{"compound": "Sc–O bond cleavage in Sc(OH)F(H2O)-OSc(OH)2(H2O) (a cluster model of Sc2O3) by H3PO4 in aqueous solution", "system": "3 added explicit waters, c(etchant) = 1 mol/L, via initial addition of the new group to the metal", "method": "ωB97M-V/SMD//B3LYP-D4", "remark": "this method missed its lab check; the change with temperature is unreliable; the metal has fewer neighbors than in many solids, so may react far more easily than its film; the metal may hold too few waters; ωB97M-V's barriers on metals are below measured ones; forms with a further bridge, which can be much lower, were left out", "Δ‡G at 80 °C (greatest increase from the reactants or any preceding local minimum) [kJ/mol]": 52.3, "log10 of the Eyring rate constant per bond (s⁻¹) at 80 °C and 1 M etchant": 5.1, "Δ‡G at 160 °C (greatest increase from the reactants or any preceding local minimum) [kJ/mol]": 54.3, "log10 of the Eyring rate constant per bond (s⁻¹) at 160 °C and 1 M etchant": 6.4}
{"compound": "Sb-on-Si substitution at the tetragonal-MoSi2(110)/Ru(0001) coincidence interface", "system": "on the Si site 3.4 Å from the interface, 1 solute atom per 1.24 nm², 7:19 surface cell match, 4.2° rotation, Ru strained by 1.6% and 1.3%", "method": "DFT-r2SCAN", "remark": "not checked against measurements; an idealized interface, with no sites tried inside the Ru", "energy of the segregated solute minus that of the solute on a substitutional site in bulk MoSi2 [eV]": -0.32}